1. β-Y2Si2O7 (C2/m): HSE06 hybrid DFT theoretical band gap E$_g$ 6.59 eV